First-principles data

SiGe₃ in R3m, No. 160, +3% biaxial strain in the (0001) plane by HSE06 → calculated bandgap 0.38 eV
Na₃Li₃TePo₂ in Imm2, No. 44, +2.25% uniaxial strain along [001] by HISS+SOC → calculated direct gap Eg,dir 2.067 eV
MgHgZn₂Se₄ in P4̄m2, No. 115, -3% biaxial strain in the (001) plane by PET-OMat-S (machine-learned potential) → average volume per atom 25.5 Å³/atom
CsKNb₂O₆ in R3m, No. 160 by r²SCAN+D3(BJ)-ATM → lowest zone-centre optic mode frequency (negative when imaginary) 145.2 1/cm, mean clamped-ion dielectric constant 4.655, orientationally averaged refractive index in the long-wavelength limit 2.158, birefringence Δn (ne − no) -0.150
CsNaCdO₂ in C2/m, No. 12 by HISS → calculated bandgap 3.18 eV
rocksalt CdS in Fm3̄m, No. 225, +4.5% uniaxial strain along [001], other dimensions held by DD-RSH-CAM → calculated direct gap Eg,dir 2.412 eV; vs expt.: unstrained CdS (wurtzite, P63mc): band gap = 2.42 eV (at Γ)
Cs3KAu2AsP in Pm, +2% biaxial strain in the (001) plane, other dimensions held by PBEsol (remark: doubtful) → mean clamped-ion dielectric constant 7.299, orientationally averaged refractive index in the long-wavelength limit 2.702
BaLaAuS₂Se in Cmcm, No. 63 by PBEsol → ΔHf -1.64 eV per atom